Crystal; System; Functional; Remark; Result
amorphous Ga-Zn oxide (Ga:Zn = 1:2); "O atom (of a hydroxyl; neighbours Ga at 1.88 Å (which has 4 O), Zn at 1.98 Å (4 O); H at 1.037 Å; 1.04 Å from the defect) at interstitial H (charge +1; as a hydroxyl; nearest metals Ga at 2.3 Å, Zn at 2.4 Å, Ga at 2.4 Å, Ga at 2.6 Å and Zn at 2.7 Å)"; r²SCAN with a full core hole; "such values missed their lab check; a learned potential made the glass"; "ΔE_onset (O K-edge XAS, relative to the same atom without the defect) 1.65 eV; defect-induced shift of the same atom's O K-edge absorption centroid 0.90 eV"
gaseous Sn(SiMe3)Cl3; name: trichloro(trimethylsilyl)tin; G0W0@ωB97X-D3(BJ)//ωB97X-D3(BJ); -; BE of occupied level 1 (levels counted from the highest, degeneracies grouped) 10.1 eV
w-aluminium nitride; Hf_Al-V_N associate, charge 0, spin 1, about Cs symmetry, nucleus: Al with 3 N at 1.89 to 1.92 Å, 2.84 Å from the atom with the most spin; DD-PBE0 on HSE06 geometries; the isotropic part lacks core polarization; "²⁷Al isotropic hyperfine coupling constant 82.6 MHz; ²⁷Al anisotropic hyperfine constant b (A∥ = a + 2b) 8.10 MHz"
H migration at Mo(111) (toward the bulk); starting at the energetically preferred surface site and ending at the preferred site in the first 2.15 Å below the surface, 1.9 H atoms/nm²; RPBE on rescaled rev-vdW-DF2 geometries; "the same calculation in rev-vdW-DF2 missed its lab check; run without spin, though it may be magnetic"; overall energy barrier without zero-point correction 1.47 eV